Within r2SCAN-L, C12H4N4S3 in Pna21 is found to have a calculated band-gap energy of 1.30 eV.
Within DFT-HSE06, Pb2SiGe2 in R3m is found to have a calculated band-gap energy of 0.00 eV.